Calculated properties

According to HSE06, a defect pair of a hafnium-on-silicon substitution and a phosphorus-on-silicon substitution (Hf_Si–P_Si) in β-Si3N4 (charge 0, spin 1/2, about C1 symmetry, nucleus: P with 4 N at 1.57 to 1.67 Å, part of the defect, 3.07 Å from the atom with the most spin) (remark: this charge is never the stable one; the isotropic part lacks core polarization) has a ³¹P principal hyperfine coupling constant (smallest in magnitude) of 268 MHz, a middle principal phosphorus-31 HFC value by magnitude of 269 MHz and a ³¹P HFC Azz (principal value of largest magnitude) of 304 MHz.
At the G0W0@ωB97X-D3(BJ)//ωB97X-D3(BJ) level, gaseous SbH2Br (name: bromodihydridoantimony) shows a binding energy of occupied level 1, counted from the highest, with levels of like energy grouped of 9.8 eV.
According to RPBE//r²SCAN+rVV10, the etch step ClF3(g) → Cl (on 1 Ti) + 3 F (each on 1 Ti) (ClF3 breaking its Cl-F bond) on clean TiN(100) slab (A = 1.16 nm² per surface cell) (remark: not checked against measurements) has a reaction energy relative to the separated reactants of -11.83 eV.
According to LAK on r²SCAN geometries, a Ga atom (neighbours O at 1.87, 1.89, 1.92, 1.95 and 2.19 Å; nearest metal Zn at 2.85 Å; 4.44 Å from the defect) at an O vacancy holding one H (charge 0; as H on metal; the missing O was bonded to 2 Ga and 1 Zn; nearest metals Ga at 1.8 Å, Ga at 1.8 Å, Ga at 3.5 Å, Zn at 3.6 Å and Zn at 3.6 Å) in amorphous Ga-Zn-O with Ga:Zn = 1:1 (remark: a learned potential made the glass; this form is never the stable one in HSE06) has a spin-up minus spin-down s-electron count in the atomic PAW sphere of 0.002 electrons, an on-site p spin magnetisation within the PAW radius of 0.000 electrons and a d contribution to the atomic spin moment inside the PAW sphere of 0.000 electrons.
At the TASK on r²SCAN+rVV10 geometries level, 2H-MoTe2 (P63/mmc) with Ta on 2% of the Mo sites (2.6×10²⁰ cm⁻³) (bulk layered crystal, periodic array of neutral dopants, at the undoped r2SCAN+rVV10 lattice, no spin-orbit coupling) (remark: not checked against measurements) shows a Fermi level penetration into the valence band (rigid bands of the pure host, same hole density) of 0.090 eV and a DOS at the Fermi level in the rigid-band approximation (undoped host, same hole density) of 5.7e+21 per eV per cm³.
At the RPBE on r²SCAN geometries level, vacancy-mediated migration of iron in Si2 Ti1 (Cmcm) (substituting for Ti, with an Ti vacancy partner, cell setting a < c < b) (remark: not checked against measurements) shows a solute–vacancy binding enthalpy at 0 K (positive when the pair is bound) of 0.07 eV.
According to r²SCAN+rVV10, the etch step *PH2 + *PH → *P + PH3(g) (PH3 forming from PH2 and a neighbouring PH; once the site has reacted with 3 HF) on clean (110) facet of GaP (1.25 nm² slab model) (remark: the product's form varies between like surfaces) has a change in supercell dipole along the outward surface normal, from the pre-reaction surface to the post-reaction surface free of gaseous products of -0.35 e Å.
According to LAK on r²SCAN geometries, an O atom (bonded to 2 Ga and 1 Zn at 1.83 to 1.88 Å) in a-In–Ga–Zn–O with cation ratio In:Ga:Zn = 1:3:6 (pristine, quenched model 5) (remark: such values missed their lab check; a learned potential made the glass) has a nuclear quadrupole coupling constant C_Q of ¹⁷O of 4.94 MHz.
According to RPBE//rev-vdW-DF2, the surface reaction Mo(N(CH3)2)3(NH3)* → Mo(N(CH3)2)3(NH2)* + H* on β-Mo2N(001) with mixed Mo/N termination (remark: the barrier may be too low, as DFT didn't follow the whole path) has an Ea from the adsorbed reactant of 1.21 eV.
At the r²SCAN level, AlAs (F-43m) with Sn on 1.56% of the Al sites (3.4×10²⁰ cm⁻³) (periodic array of neutral dopants, at the undoped r2SCAN lattice, no spin-orbit coupling) (remark: not checked against measurements; its carriers are neither clearly free nor bound) shows a folding-corrected conduction band slope dE/dk relative to the undoped band's, at the energy one electron per dopant would fill up to of 0.93, a spectral weight of the unfolded conduction band at the hypothetical EF for n = N_dopant of 84 %, a Sn character of the conduction band at the Fermi level corresponding to one electron per dopant of 12 % and a projected weight of the undoped conduction band on the atom to be replaced, at the level one electron per dopant would reach of 0.9 %.
According to harmonic transition-state theory on rev-vdW-DF2, the decomposition of surface-bound MoBr4 to surface-bound MoBr3 and Br on Mo(110) with 10.7 coadsorbed NH per nm² (lateral cell area: 1.12 nm²) (remark: this method missed its lab check on clean surfaces' barriers; an adsorbed state may be short-lived; may be too fast, as any rise to the separated fragments isn't counted) has a base-10 logarithm of the forward reaction rate constant in s⁻¹ at 200 °C of 12.3, a base-10 logarithm of the forward reaction rate constant in s⁻¹ at 300 °C of 12.4 and a base-10 logarithm of the forward reaction rate constant in s⁻¹ at 400 °C of 12.4.
According to HSE06-D3(BJ)//r²SCAN+rVV10 with a ωB97M-V cluster correction, the reaction O-BCl2* + N2H4 → O-BCl(NHNH2)* + HCl (co-reactant's ligand exchange; following O-H* + BCl3 → O-BCl2* + HCl; the grafted B is bonded to one O of the surface) on (101) surface of α-cristobalite SiO2 with 4.9 Q³ silanols per nm² (lateral cell size 1.63 nm²) (remark: not checked against measurements) has an adsorption energy E_ads of the reactant (negative = exothermic) of -1.74 eV and an overall reaction energy ΔE (isolated reactants → isolated products) of -0.40 eV.
According to HSE06, a vacancy of Si next to interstitial Li in diamond cubic Si (Fd-3m) (charge +1, spin 1, about C3v symmetry, nucleus: Si with 4 Si at 2.35 to 2.36 Å, 3.69 Å from the atom with the most spin, mean of 6 alike) has a site spin magnetisation (Voronoi-cell integration) of 0.033 electrons, a site-projected net spin of s character (PAW sphere) of 0.002 electrons, a spin-up minus spin-down p occupation in the atom's PAW sphere of 0.013 electrons and an integrated d spin density inside the atomic PAW sphere of 0.001 electrons.
According to HSE06 on r²SCAN geometries, an In atom (with a share of the trapped electrons; neighbours O at 2.16, 2.21, 2.25 and 2.43 Å; nearest metal Ga at 2.73 Å; 2.66 Å from the defect) at interstitial H (charge -1; as a hydroxyl; nearest metals Ga at 2.6 Å, In at 2.7 Å, In at 2.7 Å, Zn at 2.8 Å and Zn at 2.8 Å) in amorphous In-Ga-Zn oxide (In:Ga:Zn = 3:1:2) (remark: such values missed their lab check, which had only other elements; a learned potential made the glass; metals trap two of the electrons, and in HSE06 such forms are almost never as stable as charge +1; includes a lasting rearrangement of the glass) has a ¹¹⁵In C_Q of -240 MHz and an EFG tensor asymmetry of 0.59.
At the r²SCAN+rVV10//rev-vdW-DF2 level, the reaction Co(iPr-amd)2(g) + 12 Zn(C2H5)2(g) → Co(s) + 12 Zn(g) + 30 C2H4(g) + 4 HCN(g) + 15 H2(g) (iPr-amd: N,N'-diisopropylacetamidinate) (remark: this method missed its lab check, putting depositions too far uphill) shows a reaction energy (electronic) of 45.71 eV, a reaction free energy ΔG(T = 200 °C, pi = 1 bar for each gas) of 10.52 eV, a reaction free energy ΔG(T = 300 °C, pi = 1 bar for each gas) of 4.21 eV and a reaction free energy ΔG(T = 400 °C, pi = 1 bar for each gas) of -2.08 eV.
According to r²SCAN with semicore states, an O atom (bonded to 3 In at 2.11 to 2.14 Å) in amorphous In-Zn oxide (In:Zn = 1:1) (defect-free, quenched sample 6) (remark: such values missed their lab check; a learned potential made the glass) has a nuclear quadrupole coupling constant C_Q of ¹⁷O of 4.13 MHz.
At the binary-encounter-Bethe (BEB) theory on G0W0 levels//ωB97X-D3(BJ) level, gaseous ZnCl(OH) (name: chloro(hydroxo)zinc) (remark: not checked against measurements) shows an energy of the electron-impact ionisation cross-section maximum of 87 eV.
At the ωB97X-D3(BJ) level, the transition state of the gas-phase ligand exchange Mo(CH2CHCH2)Cp(CO)2 + TiCl4 → MoCpCl(CO)2 + Ti(CH2CHCH2)Cl3 (step 1 of 2 on the singlet surface) shows a Ti–C distance (bond formed in the reaction) of 2.21 Å and a titanium-carbon bond order from Mayer analysis for the bond that the reaction forms of 0.85.
According to r²SCAN, polar orthorhombic (Pca21) HfO2 with Ba on 3.12% of the cation sites and Ta on 6.25% of the cation sites (stress-free, one quasi-random Hf29Ta2BaO64 cell) (remark: not checked against measurements) has a bulk modulus (Voigt–Reuss–Hill average) of 204 GPa and a GH of 109 GPa.
At the r²SCAN level, an O atom (bonded to 2 Ga and 1 Zn; 2.62 Å from the defect) at an O vacancy with one H 3.9 Å away (charge -1; as H on metal; the missing O was bonded to 2 Ga and 1 Zn; the metals nearest to the vacant site are Zn at 1.2 Å, Ga at 1.8 Å, Ga at 2.2 Å, Zn at 3.1 Å and Zn at 3.6 Å) in a-In–Ga–Zn–O with cation ratio In:Ga:Zn = 1:3:2 (remark: such values missed their lab check; a learned potential made the glass; metals trap two of the electrons, and in HSE06 such forms are almost never as stable as charge +1; includes a lasting rearrangement of the glass) shows a nuclear quadrupole coupling constant C_Q of ¹⁷O of 3.14 MHz and an EFG tensor asymmetry of 0.23.
At the HSE06 ΔSCF on r²SCAN+rVV10 geometries level, a surface Hf atom (bonded to 5 O, and to F of the adsorbate; 0.8 Å below the adsorbate-free surface's top heavy atom) beside reacted F2 (split into 2 × F (on Hf)) on bare monoclinic HfO2(001) (coverage 0.95 per nm²) (remark: its lab check passed, but had no case like this; the surface is metastable, as it has a lower form; its calibration, in a metal, may not carry over; other products may be lower; less sure for a transition metal in a compound) shows a Hf 4f7/2 core ionization energy (relative to the vacuum level of the surface with no adsorbate, calibrated using one experimental peak) of 22.08 eV.
At the rev-vdW-DF2//r²SCAN+rVV10 level, the reaction SiH2(g) → SiH2* (addition to dangling bonds; the Si atom bridges the two sites) at two neighbouring top atoms (bare C and bare C) on diamond (111) face with all other surface sites capped by H atoms (lateral cell area of 0.88 nm²) (remark: not checked against measurements; a structure isn't fully relaxed; its electronic state is in doubt; one of the step's bonds has already formed) shows an E_ads before reaction (negative = bound) of -2.74 eV.
At the HSE06 level, Si on Hf's site next to Y on Hf's site in HfSiO4 (I41/amd) (charge 0, spin 1/2, about Cs symmetry, nucleus: Si with 4 O at 1.59 to 1.65 Å, 3.1 Å from the atom with the most spin) (remark: a lower, rearranged state exists) shows a site spin magnetisation (Voronoi-cell integration) of -0.001 electrons.
According to r²SCAN with a full core hole, an O atom (neighbours Zn at 1.93 Å (which has 4 O), Zn at 1.96 Å (4 O), Zn at 2.00 Å (4 O), In at 2.29 Å (5 O); 2.48 Å from the defect) at an O vacancy (charge +2; the missing O was bonded to 1 In, 1 Ga and 2 Zn; nearest metals Zn at 2.1 Å, Zn at 2.1 Å, In at 2.4 Å, Ga at 2.6 Å and In at 3.0 Å) in amorphous In-Ga-Zn oxide (In:Ga:Zn = 2:1:3) (1 eV broadening, energy scale calibrated to ZnO's measured peak) (remark: such values missed their lab check; a learned potential made the glass) has an onset energy of the oxygen K-edge NEXAFS spectrum at the 0.25 Mb level of 531.91 eV, an O K-edge XAS intensity-weighted average energy (IWAE, 528–548 eV) of 538.66 eV, a 1st peak energy in O K-XANES (of 2 peaks) of 535.4 eV and an energy position of oxygen K-edge XANES peak 2 of 2 of 540.6 eV.
At the HSE06 level, a magnesium-on-silicon substitution (Mg_Si) in 3C-SiC (F-43m) (3C polytype, charge +1, spin 3/2, about Td symmetry, nucleus: Si with 4 C at 1.88 to 1.89 Å, 3.58 Å from the atom with the most spin, mean of 6 alike) (remark: the isotropic part lacks core polarization) shows a Si-29 contact hyperfine constant of 0.62 MHz and an A_dip(²⁹Si) (A∥ = A_iso + 2A_dip) of -0.11 MHz.
At the r²SCAN molecular dynamics level, the recoil ejection of N from the surface of initially bare Cu(111), then modified (added N: 18.2 per nm²) (kick along the outward normal to the N atom, which has 4 N-Cu bonds to the surface and is outermost, 0.66 nm² cell at 0 K, one trajectory after a recoil of 6.513 eV) shows a change in potential energy ΔU at t = 76.19 fs of 5.52 eV.
At the RPBE//rev-vdW-DF2 level, the reaction MoOCl4(g) + 3 SiH3CH3(g) → MoSi2(s) + SiCl4(g) + CO(g) + 5 H2(g) + 2 CH4(g) (remark: this method missed its lab check, putting depositions too far uphill) shows a reaction energy (electronic) of -1.72 eV, a reaction free energy ΔG(T = 200 °C, pi = 1 bar for each gas) of -4.52 eV, a reaction free energy ΔG(T = 300 °C, pi = 1 bar for each gas) of -5.03 eV and a reaction free energy ΔG(T = 400 °C, pi = 1 bar for each gas) of -5.55 eV.
At the r²SCAN level, a Ga atom (bonded to 5 O; 3.67 Å from the defect) at an O vacancy holding two H (charge +2; as one H on metal and a hydroxyl; the missing O was bonded to 3 Ga; nearest metals Ga at 1.9 Å, Ga at 2.2 Å, Ga at 2.3 Å, In at 3.5 Å and Ga at 3.7 Å) in amorphous In-Ga-O with In:Ga = 1:5 (remark: such values missed their lab check; a learned potential made the glass) shows a ⁷¹Ga C_Q of 21.5 MHz and an EFG tensor asymmetry of 0.58.
At the ωB97M-V//r²SCAN+rVV10 level, EtSH adsorbed on fluorinated α-Al2O3(0001), with 5.1 terminal F and 5.1 bridging F per nm² (molecularly adsorbed at 0.73 per nm²) (remark: not checked against measurements) shows an adsorption energy E_ads (negative = exothermic) of -1.00 eV.
According to HISS, an Al vacancy near the interface of SiO2 on the polar faces of Al0.25Ga0.75N (3.9 Å into the Al0.25Ga0.75N from interface 2 (N-face (000-1) Al0.25Ga0.75N against SiO2), site bonded to 4 N) (remark: one site in one model; not converged with the cell's size; an unsure charge correction; the same calculation in HSE06 missed its lab check) has a spacing of the (q/q−1) and (q+1/q) charge transition levels, U_eff = ε(q/q−1) − ε(q+1/q), at q = -2 of 0.48 eV.
According to r²SCAN+rVV10, the etch step *TiCl2 + HF(g) → *TiCl2-F + H (on 1 O), where F is shared with Ti (HF splitting its H-F bond) on chlorinated rutile TiO2(110), with 2.6 terminal Cl and 2.6 bridging Cl per nm² (at a site where one Ti atom starts bonded to O at 1.83, O at 1.84, O at 1.96, O at 2.01, Cl at 2.47, Cl at 2.50 Å, 1.15 nm² cell) (remark: includes the strain of a crowded layer; sensitive to the slab's thickness; the saddle covers only a later part of the step) has a Bader atomic charge of the reacting titanium atom in the transition-state structure of 2.27 e, a Bader atomic charge of the reacting oxygen atom in the transition-state structure of -1.27 e, a Bader atomic charge of the reacting fluorine atom in the transition-state structure of -0.77 e and a Bader atomic charge of the reacting hydrogen atom in the transition-state structure of 0.74 e.
According to PBEsol, Ag randomly substituted for Al in Al1 Ni1 (Pm-3m) (defect-to-lattice-site ratio 11.8:100, corresponding to 24% of the aluminum positions) has a density of 7.16 g/cm³ and a (V − V_perfect)/V_perfect at equal number of lattice sites (uncertainty ≥ 0.5 pp) of 4.0 %.